We ran r2SCAN ΔSCF on a metal with a share of the trapped electrons at an O vacancy (charge 0) in low-density a-InGaZnO$_{4}$ (ρ = 4.75 g/cm³) (remark: not checked against measurements; a learned potential made the glass; most sites include a lasting rearrangement of the glass) and found that its core-level Zn 2p binding-energy shift (relative to its element's mean in the defect-free film, mean over 7 sites where that is Zn) is -0.02 eV, its core-level Zn 2p binding-energy shift (relative to its element's mean in the defect-free film, lowest of 7 sites where that is Zn) is -0.74 eV, its core-level Zn 2p binding-energy shift (relative to its element's mean in the defect-free film, highest of 7 sites where that is Zn) is 0.50 eV, its scatter (1σ) of the core-level Zn 2p binding-energy shift (over 7 sites where that is Zn) is 0.42 eV, its core-level Zn 2p binding-energy shift (relative to its element's mean in the defect-free film, mean over the 4 sites where it's bonded to 2 O) is 0.22 eV and its core-level Zn 2p binding-energy shift (relative to its element's mean in the defect-free film, mean over the 3 sites where it's bonded to 3 O) is -0.34 eV.

When the complex formed by Ag on the Zn site and an O-site vacancy (Ag$_{\mathrm{Zn}}$–V$_{\mathrm{O}}$) in zinc oxide (charge -1, atom: Zn with 3 O at 2.00 to 2.02 Å and 1 Ag at 2.55 Å, 1.8 Å from the defect) is calculated with HSE06 ΔSCF on r2SCAN geometries (remark: such values missed their lab check, which had only other elements), the core-level Zn 2p binding-energy shift (relative to the perfect crystal) is -0.22 eV.

When a Zn atom (neighbours O at 1.94, 1.95, 1.98 and 1.99 Å; nearest metal Zn at 2.81 Å) in amorphous In-Ga-Zn oxide (In:Ga:Zn = 1:1:4) (defect-free, quenched sample 3) is calculated with HSE06 ΔSCF on r2SCAN geometries (remark: not checked against measurements; a learned potential made the glass), the core-level Zn 2p binding-energy shift (relative to its element's mean in the defect-free film) is -0.05 eV.